Simulation summary

Q: What does DD-r²SCAN give for the W(Hf)–Ba(Hf) center in baddeleyite-type HfO2 (lowest-energy structure taken separately for each charge) (remark: the supercell may bias an open shell's anisotropy; not checked against measurements)?
A: The lowest principal value of the elastic dipole tensor for q = -1, E_F = E_VBM (positive = expansive) is 16.9 eV, the intermediate principal component of the defect elastic dipole in charge state -1, Fermi energy at the valence-band maximum, positive for a defect that expands the host is 23.8 eV and the largest principal value of the elastic dipole tensor in charge state -1 with the Fermi level at the VBM (positive for lattice expansion) is 41.9 eV.

Q: What does r2SCAN give for the Ge(Al)–C(O) center in alpha-Al2O3 (lowest-energy structure taken separately for each charge) (remark: the supercell may bias an open shell's anisotropy; not checked against measurements)?
A: The lowest principal value of the elastic dipole tensor for q = +1, E_F = E_VBM (positive = expansive) is 6.0 eV, the intermediate principal component of the defect elastic dipole in charge state +1, Fermi energy at the valence-band maximum, positive for a defect that expands the host is 8.4 eV and the largest principal value of the elastic dipole tensor in charge state +1 with the Fermi level at the VBM (positive for lattice expansion) is 18.2 eV.